| Crystal | Space group | Case | Functional | Remark | Mass-weighted lattice relaxation ΔQ between the -1 and -2 charge states [amu^½ Å] | Largest atomic displacement between the -1 and -2 charge states [Å] |
|---|---|---|---|---|---|---|
| rutile SnO2 | P42/mnm | Zn on Sn's site, net spin 1 μB at charge -1 and 0 μB at charge -2 | r²SCAN | - | 1.04 | 0.06 |
| GaN | - | Zn<sub>Ga</sub>–Cd<sub>Ga</sub> complex, net spin 1 μB at charge -1 and 0 μB at charge -2, in a metastable form at charge -2 | DD-r²SCAN | the pair isn't bound at some charges | 1.39 | 0.07 |